DFT results

## reaction HfCp(NH)Cl* → HfCpCl* + NH* on Hf/N-terminated HfN(100)
r2SCAN+rVV10//rev-vdW-DF2 results
remark: the same calculation in rev-vdW-DF2 missed its lab check
activation barrier from the adsorbed reactant: 2.13 eV

## Ru(0001), with a full layer of H in fcc hollows, N atom (in C12H31MoN4, which has no bond to the surface; bonded to H, 2 C and Mo) of reacted Mo(NtBu)2(NMe2)2 (turned into C12H31MoN4 (with H from the slab, with no bond to the surface)), coverage 0.63 per nm²
PBEsol ΔSCF on r2SCAN+rVV10 geometries results
remark: its lab check passed, but had no case like this; other products may be lower; a charge-transfer final state, so the main line may lie higher
core-level N 1s binding energy (from the Fermi level, calibrated to one measured line): 400.74 eV

## Ga-Zn-O in the amorphous phase (Ga:Zn at. ratio 2:1), O atom (bonded to 1 Ga and 3 Zn; 3.50 Å from the defect) at interstitial H (charge -1; as a hydroxyl; nearest metals Ga at 2.4 Å, Ga at 2.6 Å, Ga at 2.8 Å, Ga at 2.9 Å and Ga at 3.1 Å)
LAK on r2SCAN geometries results
remark: such values missed their lab check; a learned potential made the glass; metals trap two of the electrons
quadrupole coupling C_Q of ¹⁷O: -3.21 MHz

## 2H-molybdenum diselenide (space group #194), palladium on the molybdenum site (Pd_Mo)
DD-RSH-CAM results
remark: a charge may not be stable
lowest stable charge: -2 e

## MoO2I2* → MoOI2* + O* on Mo(110) already carrying 5.3 × 10¹⁴ I adatoms/cm², 1.12 nm² of surface per periodic cell
harmonic transition-state theory on rev-vdW-DF2 results
remark: this method missed its lab check on clean surfaces' barriers; the layer rearranges into a higher form than its reference, and a lower one may exist; the barrier may be too high, as the path starts above the reactants' lowest state; may be too fast, as any rise to the separated fragments isn't counted
log10 of the forward rate constant in s⁻¹ (200 °C): 1.9
log10 of the forward rate constant in s⁻¹ (300 °C): 3.8
log10 of the forward rate constant in s⁻¹ (400 °C): 5.1

## bare β-Ga2O3(010), surface Ga atom (bonded to 3 O, and to O of the adsorbate; 0.4 Å below the adsorbate-free surface's top heavy atom) beside intact adsorbed HCOOH, coverage 0.73 per nm²
HSE06 ΔSCF on r2SCAN+rVV10 geometries results
remark: its lab check passed, but had no case like this; the surface is metastable, as it has a lower form; its calibration, in a metal, may not carry over; at best metastable, as a reacted form is lower; a bond of the surface opens
core-level Ga 2p3/2 binding energy (from the vacuum level of the adsorbate-free surface, calibrated to one measured line): 1123.46 eV

## WS2 in the monolayer limit, one impact of a neutral 5 eV Cl atom, 0° incidence, targeted 0.1 Å from the highest W, straight-line path 1.77 Å from one top-layer S atom and 1.80 Å from another, 0 K slab, z positive into the surface from the host's highest atom
r2SCAN molecular dynamics results
remark: one trajectory, not a mean
kinetic energy of the projectile (at 95.7 fs): 2.32 eV
kinetic energy of the projectile (at 113.1 fs): 2.45 eV
kinetic energy of the projectile (at 130.5 fs): 2.30 eV
kinetic energy of the projectile (at 148.6 fs): 2.18 eV

## hydroxylated m-ZrO2(-111) at a bridging OH coverage of 4.5 nm⁻², surface O atom (bonded to 3 Zr, and to Hf of the adsorbate; 0.8 Å below the adsorbate-free surface's top heavy atom) beside intact adsorbed HfCp(NMe2)3, adsorbed at an areal density of 0.75/nm²
PBEsol ΔSCF on r2SCAN+rVV10 geometries results
remark: its lab check passed, but had no case like this; partly dissociated, with a bond stretched by over 18%; at best metastable, as a reacted form is lower; a bond of the surface opens
core-level O 1s binding energy (from the vacuum level of the adsorbate-free surface, calibrated to one measured line): 534.60 eV
core-level O 1s binding-energy shift (relative to the substrate's own line): -0.23 eV

## amorphous phase of In-Ga-Zn-O with 4:1:1 cation stoichiometry, Ga atom (neighbours O at 1.84, 1.85 and 1.87 Å; H at 1.59 Å; nearest metal Ga at 3.27 Å; 1.59 Å from the defect) at an O vacancy holding one H (charge +1; as H on metal; the missing O was bonded to 2 In and 1 Ga; nearest metals Ga at 1.7 Å, In at 2.4 Å, In at 2.6 Å, In at 3.3 Å and In at 3.6 Å)
LAK on r2SCAN geometries results
remark: such values missed their lab check; a learned potential made the glass; the sign means little, as η is near 1
quadrupole coupling C_Q of ⁷¹Ga: 8.9 MHz
field-gradient asymmetry η: 0.96

## amorphous In-Zn oxide (In:Zn = 1:2), O atom (bonded to 3 In and 1 Zn at 1.94 to 2.47 Å), defect-free, quenched sample 7
LAK on r2SCAN geometries results
remark: such values missed their lab check; a learned potential made the glass
quadrupole coupling C_Q of ¹⁷O: 2.64 MHz

## In-Ga-O in the amorphous phase (In:Ga at. ratio 1:2), Ga atom (bonded to 5 O at 1.86 to 2.12 Å), pristine, quenched model 4
LAK on r2SCAN geometries results
remark: such values missed their lab check; a learned potential made the glass
quadrupole coupling C_Q of ⁷¹Ga: -24.2 MHz

## polar orthorhombic (Pca21) ZrO2 with La on 6.25% of the cation sites and compensating vacancies on 1.56% of the O sites, epitaxially strained to the (001) plane of the polar phase at -3% biaxial strain, in its own lowest-energy orientation, single Zr30La2O63 SQS
r2SCAN+rVV10 results
volume per cation site: 33.99 Å³
mean in-plane stress (positive if tensile): -4.9 GPa

## scandium trialuminide (Al3Sc) (space group #221), zirconium diffusion by exchange with a vacancy, Zr on an Al site next to an Al vacancy, the lowest-energy complex having Zr shifted to Sc's site, μ limits set by elemental references or spontaneous vacancies, other phases excluded
DFT-r2SCAN results
remark: this method missed its lab check; an upper bound; diffusion in real samples may be far faster
activation energy of diffusion with equilibrium vacancies (Al-rich): 2.59 eV
activation energy of diffusion with equilibrium vacancies (Sc-rich): 1.93 eV

## Ga-Zn-O in the amorphous phase (Ga:Zn at. ratio 1:2), Zn atom (neighbours O at 1.97, 2.07 and 2.08 Å; nearest metal Ga at 2.85 Å; 3.69 Å from the defect) with the most spin in its sphere at an O vacancy holding one H (charge 0; as H on metal; the missing O was bonded to 1 Ga and 3 Zn; nearest metals Ga at 1.7 Å, Zn at 2.0 Å, Zn at 2.8 Å, Zn at 3.1 Å and Ga at 3.5 Å)
HSE06 on r2SCAN geometries results
remark: a learned potential made the glass; the structure isn't a minimum in HSE06; it may ionize in a larger cell; this form is never the stable one in HSE06
net s spin on the atom (in its PAW sphere): 0.158 electrons
net p spin on the atom (in its PAW sphere): 0.058 electrons
net d spin on the atom (in its PAW sphere): -0.008 electrons

## zinc-blende SiGe, niobium on the silicon site (Nb_Si), an ordered alloy, charge -1, spin 1, about Td symmetry, nucleus: Ge with 3 Si at 2.38 Å and 1 Nb at 2.53 Å, 2.53 Å from the atom with the most spin, mean of 4 alike
r2SCAN on HSE06 geometries results
net spin on the atom (in its Voronoi cell): 0.029 electrons

## sapphire (aluminium oxide), copper–nitrogen complex (Cu_i–N_O), charge -1, spin 1/2, about C1 symmetry, nucleus: N with 4 Al at 1.86 to 2.01 Å and 1 Cu at 1.93 Å, part of the defect, 3.79 Å from the atom with the most spin
r2SCAN on HSE06 geometries results
remark: this charge is never the stable one
quadrupole coupling eQVzz/h of ¹⁴N: -0.55 MHz
net spin on the atom (in its Voronoi cell): 0.009 electrons

## elemental silver (Ag) (space group #225), substrate-free layer, 1.19 nm thick, parallel to the (111) plane, 5 layers of atoms, upper face decorated with ordered fluorine adatoms at an areal density of 6.9 nm⁻²
RPBE on rescaled r2SCAN geometries results
density of states at the Fermi level (per atom of the conductor): 0.276 states/(eV atom)

## a-Al2SiO5, reaction Al-O + HCl → Al-Cl + H-O of one molecule with one Al-O bond, for one 1.81 Å bond chosen as representative, with 4 O around the Al under attack and 1 Si plus 2 Al around the leaving O, at 112° and 122° to the bond
transition-state theory on r2SCAN+rVV10 results
remark: not checked against measurements; a learned potential made the glass; other bonds change too; includes the molecule's move from another atom, where it may react more easily; no tunnelling or back reaction
log10 of the prefactor in s⁻¹ (including the zero-point term, 25 °C): 13.4
log10 of the prefactor in s⁻¹ (including the zero-point term, 400 °C): 12.9
log10 of the prefactor in s⁻¹ (including the zero-point term, 900 °C): 12.8

## clean Ir(111), C atom (bonded to 2 H, N and C; one of 4 alike) of intact adsorbed SiH2(NEt2)2, adsorbed at an areal density of 0.63/nm²
RPBE ΔSCF on r2SCAN+rVV10 geometries results
remark: not checked against measurements; at best metastable, as a reacted form is lower
core-level C 1s binding-energy shift (relative to C bonded to 2 H, N and C in gaseous SiH2(NEt2)2, after adding the adsorbate-free surface's work function): -0.79 eV

## p(2×2)-reconstructed Si(100) slab (initially adsorbate-free, tilted dimers) with HCl added at an areal density of 5.1 nm⁻², recoil ejection of H from the surface, one trajectory with 3.906 eV imparted along the outward normal to H lying 0.81 Å below the uppermost atom and held to the surface by 1 H-Si bond, 1.18 nm² surface cell at 0 K
r2SCAN molecular dynamics results
rise of the H (at 83.64 fs): 3.52 Å

## *CH3CHCH2N(CH3)CH3 → *CH3CHCHN(CH3)CH3 + *H on Ni2Al3(10-11) (Al-terminated)
rev-vdW-DF2 results
remark: not checked against measurements
reaction energy (each species adsorbed separately): -0.09 eV

## cadmium telluride (CdTe) (space group #216), under isotropic tensile stress
RPBE results
remark: past the first instability in r2SCAN
hydrostatic tensile stress (at 12% mean linear strain): 4.50 GPa
hydrostatic tensile stress (at 14% mean linear strain): 4.55 GPa
hydrostatic tensile stress (at 16% mean linear strain): 4.52 GPa
hydrostatic tensile stress (at 18% mean linear strain): 4.41 GPa

## In-Zn-O in the amorphous phase (In:Zn at. ratio 1:5), O atom (neighbours Zn at 1.94 Å (which has 4 O), Zn at 1.94 Å (4 O), Zn at 2.10 Å (5 O), In at 2.23 Å (6 O)), quenched sample no. 3, free of defects, convolved with a 1 eV broadening function, energies calibrated on the observed peak of ZnO
r2SCAN with a full core hole results
remark: not checked against measurements; a learned potential made the glass
peak cross-section of the O K-edge absorption (1st of 3 peaks): 1.20 Mb
peak cross-section of the O K-edge absorption (2nd of 3 peaks): 0.86 Mb
peak cross-section of the O K-edge absorption (3rd of 3 peaks): 0.41 Mb

## SiCl4* → SiCl3* + Cl* on Si-terminated C54-TiSi2(111) with preadsorbed N(CH3)2 at 3.7 nm⁻², 1.36 nm² of surface per periodic cell
harmonic transition-state theory on rev-vdW-DF2 results
remark: this method missed its lab check on clean surfaces' barriers; the barrier may be too high, as the path starts above the reactants' lowest state; may be too fast, as any rise to the separated fragments isn't counted
log10 of the forward rate constant in s⁻¹ (200 °C): 0.8
log10 of the forward rate constant in s⁻¹ (300 °C): 3.0
log10 of the forward rate constant in s⁻¹ (400 °C): 4.5
log10 of the reaction probability per collision from the gas (300 °C, if the layer doesn't block it): -10.1